With DFT-r2SCAN, we obtain for MgPd₂As (Cmcm) a (ρλ)_max (worst transport axis) of 22.5 ×10⁻¹⁶ Ω m².
Calculations on PdTa₃S₆ (P6₃/mcm) with DFT-r2SCAN yield a (ρλ)_max (worst transport axis) of 28.8 ×10⁻¹⁶ Ω m² and a charge-current spin polarization P_j of -1 %.
Calculations on Ti₂Pd₃Au₆ (C2/m) with DFT-r2SCAN yield a (ρλ)_max (worst transport axis) of 28.1 ×10⁻¹⁶ Ω m².
Calculations on Sc₅GaAl₂ (I4/mcm) with DFT-r2SCAN yield a (ρλ)_max (worst transport axis) of 41.6 ×10⁻¹⁶ Ω m².
Calculations on La₄Sn₅Ge₂ (P2/m) with DFT-r2SCAN yield a (ρλ)_max (worst transport axis) of 38.6 ×10⁻¹⁶ Ω m².
With DFT-r2SCAN, we obtain for La₈RuAu₂ (C2/m) a (ρλ)_max (worst transport axis) of 39.9 ×10⁻¹⁶ Ω m².
With DFT-r2SCAN, we obtain for Nb5In (P4/mmm) a (ρλ)_max (worst transport axis) of 17.3 ×10⁻¹⁶ Ω m².
With DFT-r2SCAN, we obtain for MgPd6As2 (C2/m) a (ρλ)_max (worst transport axis) of 16.6 ×10⁻¹⁶ Ω m².
Calculations on Tl₃CuTe₂Se₆ (C2/m) with r2SCAN+rVV10 yield a (ρλ)_max (worst transport axis) of 331 ×10⁻¹⁶ Ω m².
Calculations on CaTa₂Ru₃ (P4/mmm) with DFT-r2SCAN yield a (ρλ)_max (worst transport axis) of 41.4 ×10⁻¹⁶ Ω m².
With DFT-r2SCAN, we obtain for Cu₆ZnIn (P6̄m2) a (ρλ)_max (worst transport axis) of 9.96 ×10⁻¹⁶ Ω m².
With DFT-r2SCAN, we obtain for Fe₇Ni₅P₄ (P1) a (ρλ)_max (worst transport axis) of 33.0 ×10⁻¹⁶ Ω m² and a charge-current spin polarization P_j of 62 %.